Simulation summary

* vacant O site near the interface of SiO2 on both polar faces of Al0.25Ga0.75N, 1.8 Å into the amorphous SiO2 from interface 2, the N face, (000-1), of Al0.25Ga0.75N against SiO2, at a site bonded to 1 Ga + 1 Si: DFT-r2SCAN (remark: one site in one model; the defect moves or rebonds away from this site; not converged with the cell's size; the same calculation in HSE06 missed its lab check) defect transition level (+2/0) above E_V of Al0.25Ga0.75N 1.60 eV
* substitutional Mg at the Ga dangling-bond site (three N neighbours) near the interface between Si3N4 and the polar faces of Al0.25Ga0.75N, 0.6 Å into the Al0.25Ga0.75N from interface 1, the metal face, (0001), of Al0.25Ga0.75N against Si3N4: DFT-HSE06 (remark: one site in one model; a metastable level; the defect moves or rebonds away from this site; this method missed its lab check) defect transition level (-1/-2) above E_V of Al0.25Ga0.75N 3.10 eV